We ran TPSS on W2Mo2CrN5 (P3m1) and found that its average DOS within approximately ±0.2 eV of the Fermi level is 0.673 states/eV per atom.

When LaIrBiO6 (P-31c) is calculated with SevenNet-l3i5 (machine-learned potential), the C44 is 47.35 GPa, the isotropic Poisson ratio (VRH) is 0.343, the longitudinal wave speed cL in a polycrystal is 4.256 km s⁻¹, the vt (polycrystal) is 2.079 km s⁻¹ and the Debye temperature ΘD from the average sound velocity is 280.5 K.

We ran PET-OMat-S (machine-learned potential) on WCrSi3C5 (P3m1) and found that its V/N is 11.2 A^3/atom.

When Ge2SiN4 (I-42d) (+2% [001] uniaxial strain, lateral dimensions fixed) is calculated with G0W0+BSE, the reflectance at 589 nm is 14.71 % and the refractive index at 589 nm is 2.245.